When Cu2SiTe2Se (Cmc21) is calculated with r2SCAN, the r2SCAN electron-phonon coupling constant λ at a doping of 0.1 holes per atom is 0.27, the r2SCAN ω<sub>ln</sub> for hole doping of 0.1 per atom is 10.5 meV, the superconducting T<sub>c</sub> from an anisotropic r2SCAN calculation at a hole concentration of 0.1 per atom is 0.0 K and the r2SCAN superconducting transition temperature at a doping of 0.1 holes per atom is 0.0 K. We ran r²SCANh on monoclinic MgAl<sub>2</sub>SiAs<sub>4</sub> (Pc) and found that its ε<sub>inf</sub> is 8.07, its frequency of the softest optical mode at the Brillouin-zone center is 68 cm^-1 and its maximum zone-center phonon frequency with LO-TO splitting is 422 cm^-1. When rhombohedral Na<sub>4</sub>ZnP<sub>2</sub> (R-3m) is calculated with r²SCAN+rVV10, the cell volume per atom is 24.5 Å³ per atom. When cubic K<sub>3</sub>Ba<sub>4</sub>AgHf<sub>4</sub>Ta<sub>4</sub>O<sub>24</sub> (P-43m) (temperature: 300) is calculated with r2SCAN, the LTC in the direction of easiest heat flow at 300 K from the phonon Boltzmann equation at the r2SCAN level is 5.38 W m-1 K-1, the r2SCAN-BTE orientationally averaged lattice thermal conductivity at 300 K in the isotopically pure limit is 5.41 W m-1 K-1, the 4-phonon to total scattering rate ratio for heat-carrying modes (phonon BTE, r2SCAN, 300 K) is 10.9 %, the phonon mean-free-path at a normalised accumulated thermal conductivity of 0.5 at 300 K (Peierls–Boltzmann equation, r²SCAN) is 11.4 nm, the BTE-calculated LTC along the a axis at 300 K using r2SCAN is 5.38 W m-1 K-1 and the lattice thermal conductivity along the b axis at 300 K (BTE, r2SCAN) is 5.38 W m-1 K-1. We ran Boltzmann equation in r²SCAN+U, with Lu's mass set to 45 on hexagonal LuCuO<sub>2</sub> (P6<sub>3</sub>/mmc) (temperature: 300, mass of: Lu, mass: 45.0) and found that its orientation-averaged phonon thermal conductivity at 300 K from the Boltzmann transport equation using r²SCAN+U and a modified mass for one element is 25.91 W m-1 K-1, its phonon thermal conductivity κ<sub>ph</sub> in the best heat-conducting direction at 300 K with the mass of one atomic species altered (Boltzmann transport, r2SCAN with a Hubbard U correction) is 33.58 W m-1 K-1, its smallest principal value of the lattice thermal conductivity tensor at 300 K from the Boltzmann transport equation with r²SCAN+U and a modified mass for one element is 22.07 W m-1 K-1, its κ<sub>L</sub>,max/κ<sub>L</sub>,min at 300 K with the mass of one element modified (r²SCAN+U, BTE) is 1.52, its directionally averaged lattice thermal conductivity of the isotopically pure crystal at 300 K from the Boltzmann transport equation using r²SCAN+U, with an altered atomic mass for one element is 26.81 W m-1 K-1 and its average frequency-normalised phonon broadening at 300 K from Boltzmann transport in r2SCAN+U with a modified mass for one element is 1.09 %. When CrVO4-type VPO<sub>4</sub> (Cmcm) is calculated with r2SCAN, the compression modulus is 119 GPa. When cubic Ru<sub>2</sub>ZrSi (Fm-3m) is calculated with r2SCAN, the shear modulus of elasticity is 113 GPa and the Young's modulus is 292 GPa. When tetragonal ScHf<sub>2</sub>Ta<sub>4</sub>Nb<sub>8</sub> (I4/mmm) is calculated with r2SCAN (remark: the magnetic order is undecided), the largest atomic magnetic moment is 0.47 μB, the μ<sub>0M</sub> is 0.05 T, the spin polarization ratio at the Fermi energy (absolute value) is 5 % and the lowest energy among non-FM spin configurations, referenced to FM is -1 meV per magnetic atom. When MgIn2SnP4 (I-42m) is calculated with r²SCAN+rVV10, the formation energy from the elements is -0.38 eV atom⁻¹. When CoTaO₄ (cobalt tantalum oxide) (P4̄2₁m, no. 113) (temperature: 300) is calculated with Boltzmann equation in r²SCAN, the orientation-averaged phonon thermal conductivity at 300 K from r²SCAN Boltzmann transport calculations is 18.35 W m-1 K-1, the minimum principal component of κ<sub>ph</sub>(300 K) from the BTE at the r²SCAN level is 17.05 W m-1 K-1, the r2SCAN Boltzmann-transport lattice thermal conductivity anisotropy (highest/lowest direction) at 300 K is 1.11, the r2SCAN Boltzmann-equation mean phonon linewidth relative to frequency at 300 K is 0.82 % and the fraction of the phonon thermal conductivity carried by interband tunneling at 300 K (r2SCAN BTE) is 1.08 %. When rhombohedral LiGe<sub>3</sub>As<sub>3</sub> (R3m) is calculated with r²SCAN+rVV10, the formation energy from the elements is -0.11 eV atom⁻¹. We ran r²SCAN+rVV10 on the (11-21) surface of Rb2Na2Sn2Sb2BrCl (P-3m1) and found that its surface energy is 0.48 J/m^2.